Q: What does DFT-r2SCAN give for Cr diffusion along the coincidence interface of Cu(111) with β-Si3N4(0001) (matched at 9:1 surface cells, rotated by 0°, Si3N4 strained by -0.3% and -0.3%) (remark: this method missed its lab check; an idealized interface)?
A: The relative energy of substitutional Cr, referenced to the most stable Cr state there is 0.00 eV, the relative energy of the substitutional Cr–vacancy pair on Cu sites, referenced to the most stable Cr state there is 0.63 eV and the relative energy of the Cr interstitial or interstitialcy, referenced to the most stable Cr state there is 0.44 eV.

Task: estimate the DFT-r2SCAN result for Cr diffusion in bulk hcp Ru (remark: this method missed its lab check).
Answer: relative energy of substitutional Cr, referenced to the most stable Cr state there 0.00 eV and relative energy of the substitutional Cr–vacancy pair on Ru sites, referenced to the most stable Cr state there 2.84 eV